Calculated properties

Compound  System  Method  Remark  Result
V_O defect in amorphous Ga-Zn oxide, Ga/Zn = 5/1  174-atom supercell, sample 4  HSE06 + transition-state theory with r²SCAN prefactors  a learned potential made the glass; not checked against measurements  E_a of defect diffusion in charge state +2, 100–400 °C 1.42 eV; log10 of the pre-exponential factor of the diffusion coefficient in cm²/s, q = +2, from 100 to 400 °C -1.6
Mo(111) with adsorbed CH₃  -  detailed balance with unit sticking on RPBE//rev-vdW-DF2  the same calculation in rev-vdW-DF2 missed its lab check on binding energies  log10 of the desorption rate constant in s⁻¹ at 200 °C -2.9; log10 of the desorption rate constant in s⁻¹ at 300 °C 0.5; log10 of the desorption rate constant in s⁻¹ at 400 °C 2.8
B31 NiSi  V(Si)–P(Si) pair, ground-state configuration along the migration path  RPBE  a rival form or path lies close; not checked against measurements  lowest eigenvalue of the elastic dipole tensor (positive for lattice expansion) -8.4 eV; median of the three elastic dipole tensor eigenvalues (positive when the crystal tends to expand) -5.6 eV; P_1 (elastic dipole principal values ordered P_1 ≥ P_2 ≥ P_3, positive for dilatation of the crystal) -1.9 eV
amorphous InGaZnO_x (In/Ga/Zn molar ratio 1/3/6)  Zn atom (bonded to 4 O and 1 H; to 4 O without the defect; 1.75 Å from the defect) at an O vacancy holding one H (charge -1; as H on metal; the missing O was bonded to 1 Ga and 3 Zn; nearest metals Zn at 1.4 Å, Zn at 1.4 Å, Zn at 1.6 Å, Zn at 3.4 Å and Zn at 3.4 Å)  LAK on r²SCAN geometries  such values missed their lab check; a learned potential made the glass; metals trap two of the electrons, and in HSE06 such forms are almost never as stable as charge +1  zinc-67 quadrupolar coupling C_Q 9.0 MHz